Calculated properties

Calculations on Y₂Ru₅Al₉ (I4/mmm, #139) with r2SCAN yield an elastic stiffness C11 of 261 GPa, an elastic stiffness C12 of 97.9 GPa, an elastic stiffness C13 of 89.3 GPa, an elastic stiffness C33 of 265 GPa, an elastic stiffness C44 of 109 GPa and an elastic stiffness C66 of 104 GPa.
With r2SCAN+rVV10, we obtain for C10H10K2O8S2 (P21/c) an elastic stiffness C11 of 54.0 GPa, an elastic stiffness C12 of 22.5 GPa, an elastic stiffness C13 of 22.2 GPa, an elastic stiffness C22 of 29.0 GPa, an elastic stiffness C23 of 16.4 GPa and an elastic stiffness C33 of 19.9 GPa.
With r2SCAN, we obtain for cubic Laves phase GdIr₂ an elastic stiffness C11 of 301 GPa, an elastic stiffness C12 of 163 GPa and an elastic stiffness C44 of 105 GPa.
Calculations on C₅H₁₈N₂O₂₁Se₆V₃ (P1, #1) with r2SCAN+U+rVV10 yield an elastic stiffness C24 of 2.8 GPa, an elastic stiffness C25 of 0.3 GPa, an elastic stiffness C26 of 7.8 GPa, an elastic stiffness C34 of -3.2 GPa, an elastic stiffness C35 of 4.6 GPa and an elastic stiffness C36 of -3.2 GPa.
Calculations on V₇O₁₃ (P1, #1) with r2SCAN+U yield an elastic stiffness C44 of 84.4 GPa, an elastic stiffness C55 of 109 GPa, an elastic stiffness C66 of 106 GPa, an elastic stiffness C14 of 16.8 GPa, an elastic stiffness C15 of -15.9 GPa and an elastic stiffness C16 of 12.3 GPa.
Calculations on HoAuSn (P6₃mc, #186) with r2SCAN yield an elastic stiffness C11 of 165 GPa, an elastic stiffness C12 of 87.8 GPa, an elastic stiffness C13 of 44.7 GPa, an elastic stiffness C33 of 127 GPa and an elastic stiffness C44 of 55.5 GPa.
Calculations on Ti₄VZn₅ (Pmmm, #47) with r2SCAN yield an elastic stiffness C44 of 112 GPa, an elastic stiffness C55 of 43.4 GPa and an elastic stiffness C66 of 112 GPa.
With r2SCAN, we obtain for CuTeF6 (P-1) an elastic stiffness C24 of -9.2 GPa, an elastic stiffness C25 of -0.8 GPa, an elastic stiffness C26 of -4.0 GPa, an elastic stiffness C34 of 8.7 GPa, an elastic stiffness C35 of -2.9 GPa and an elastic stiffness C36 of -4.5 GPa.
With r2SCAN, we obtain for TaW2 (I4/mmm) an elastic stiffness C11 of 480 GPa, an elastic stiffness C12 of 182 GPa, an elastic stiffness C13 of 186 GPa, an elastic stiffness C33 of 450 GPa, an elastic stiffness C44 of 120 GPa and an elastic stiffness C66 of 120 GPa.
With r2SCAN, we obtain for Y₂NiIrAl₄ (Amm2, #38) an elastic stiffness C44 of 43.1 GPa, an elastic stiffness C55 of 63.0 GPa and an elastic stiffness C66 of 99.4 GPa.
Calculations on BaSc2O4 (Cmcm) with r2SCAN yield an elastic stiffness C11 of 284 GPa, an elastic stiffness C12 of 68.8 GPa, an elastic stiffness C13 of 73.0 GPa, an elastic stiffness C22 of 227 GPa, an elastic stiffness C23 of 126 GPa and an elastic stiffness C33 of 254 GPa.
Calculations on LaNb₃O₉ (P2₁/m, #11) with r2SCAN yield an elastic stiffness C11 of 246 GPa, an elastic stiffness C12 of 60.6 GPa, an elastic stiffness C13 of 115 GPa, an elastic stiffness C22 of 319 GPa, an elastic stiffness C23 of 40.4 GPa and an elastic stiffness C33 of 209 GPa.
With r2SCAN, we obtain for YRuB₄ (Pbam, #55) an elastic stiffness C44 of 174 GPa, an elastic stiffness C55 of 182 GPa and an elastic stiffness C66 of 225 GPa.
With r2SCAN, we obtain for Sn₅(PO₄)₆ (R3̄, #148) an elastic stiffness C11 of 116 GPa, an elastic stiffness C12 of 16.8 GPa, an elastic stiffness C13 of 59.3 GPa, an elastic stiffness C33 of 175 GPa, an elastic stiffness C44 of 60.5 GPa and an elastic stiffness C14 of -10.0 GPa.
With r2SCAN, we obtain for Ti₄CoRh (P4/mmm, #123) an elastic stiffness C11 of 281 GPa, an elastic stiffness C12 of 87.5 GPa, an elastic stiffness C13 of 108 GPa, an elastic stiffness C33 of 232 GPa, an elastic stiffness C44 of 91.0 GPa and an elastic stiffness C66 of 75.7 GPa.
With r2SCAN, we obtain for ZrPd2Au6 (C2/m) an elastic stiffness C11 of 191 GPa, an elastic stiffness C12 of 145 GPa, an elastic stiffness C13 of 131 GPa, an elastic stiffness C22 of 201 GPa, an elastic stiffness C23 of 140 GPa and an elastic stiffness C33 of 194 GPa.